Task: estimate the PBEsol result for Rh2CaSi2(100) surface (space group I4/mmm) (6.1 Å thin film) (remark: doubtful).
Answer: density of states within about 0.2 eV of the Fermi level 0.533 states/eV per atom

Q: What does r2SCAN+D3(BJ) give for HfLi2Br6 (space group P-31m)?
A: The hole mass (harmonic mean over directions) is 1.038 m_e.

Q: What does HSE06 give for the (001) surface of NbCo (space group Pnma) (5.0 Å film) (remark: doubtful: it includes the strain energy of another functional's geometry)?
A: The surface energy is 2.51 J/m².

Q: What does r2SCAN give for Co2VMg (space group P4/mmm)?
A: The net magnetic moment is 0.33 μB per atom.

Q: What does MACE-MPA-0 (machine-learned potential) give for Ta4NbMo5 (space group P4/mmm)?
A: The bulk modulus is 268 GPa.

Q: What does BEEF-vdW give for a Sb_Te center in tellurium tetraiodide (TeI4) (space group P-1) (1/6 substitution) (remark: doubtful: it includes the strain energy of another functional's geometry)?
A: The substitution energy is -0.24 eV.

Task: estimate the r2SCAN+SOC result for Cs2GeCl5Br(100) surface (space group I4mm) (3.7 Å thin film) (remark: doubtful: it includes the strain energy of another functional's geometry).
Answer: surface energy 0.14 J/m²

Q: What does r2SCAN+D3(BJ)-ATM give for AlRu4Ti3 (space group I4/mmm)?
A: The volume is 14.0 Å³ per atom.

Q: What does SevenNet-l3i5 (machine-learned potential) give for a Fe_Co center (site 4 of 4) in Co8Nb2TaTi (space group P3m1) (1/24 substitution)?
A: The substitution energy is -0.03 eV.

Task: estimate the PBEsol result for Zn3HgCd2Te6 (space group P31m).
Answer: formation energy -0.32 eV per atom

Q: What does MACE-MPA-0 (machine-learned potential) give for InZnHfSc(110) surface (space group P4mm) (4.5 Å thin film)?
A: The surface energy is 1.20 J/m².

Q: What does PBEsol give for a Pt_Pu⁰ center in Pt2Pu (space group Fd-3m) (24-atom cell, Pt-rich growth conditions)?
A: The formation energy is -0.60 eV.